1. monoclinic Sc6AsS3 (space group C2/m), spin-orbit: if heavy: DFT-r2SCAN phonon-limited resistivity at 300 K along the best direction in r2SCAN, with any correction for spin-orbit coupling 27.92 μΩ cm, ratio of the highest to the lowest resistivity by direction in r2SCAN, with any correction for spin-orbit coupling 1.77, phonon-limited resistivity at 77 K by Ziman's formula in r2SCAN, with any correction for spin-orbit coupling 4.33 μΩ cm, rise of the phonon-limited resistivity with temperature at 300 K 0.379 % per K, Drude lifetime of the electrons at 300 K in r2SCAN, with any correction for spin-orbit coupling 22.8 fs, plasma energy in r2SCAN, with any correction for spin-orbit coupling 2.50 eV